Calculated properties

When Pb-doped InGaZnO4 (R3m, 25% of Ga sites substituted, 3.1×10²¹ cm⁻³) (periodically doped crystal, Ga and Zn segregated by layer, neutral dopants, cell held at the pristine r2SCAN size and shape, no spin-orbit interaction) is calculated with r2SCAN meta-GGA (remark: not checked against measurements; its carriers are neither clearly free nor bound), the mean energy of the Pb s level in the conduction band (above the valence band edge) is 2.04 eV, the bottom of the Pb s level in the conduction band (above the valence band edge) is 1.24 eV, the top of the Pb s level in the conduction band (above the valence band edge) is 2.33 eV, the filling of the Pb s level in the conduction band is 46 % and the share on Pb of the Pb s level in the conduction band is 33 %.